DFT results

With PBEsol, we obtain for KMgLuN2 (space group P-4m2, No. 115) (under 3 GPa) (remark: doubtful) a hole mass (harmonic mean over directions) of 1.824 m_e.

With PBEsol, we obtain for Sc2InN3 (space group P-3m1) (at 3 GPa) a hole mass (harmonic mean over directions) of 0.405 m_e.

With PBE, we obtain for PbSrTi2O6 (space group Amm2, No. 38) a hole mass (harmonic mean over directions) of 1.494 m_e.

Calculations on arsenic triiodide (AsI3) (space group R-3, No. 148) (under 1 GPa) with r2SCAN yield a hole mass (harmonic mean over directions) of 0.902 m_e.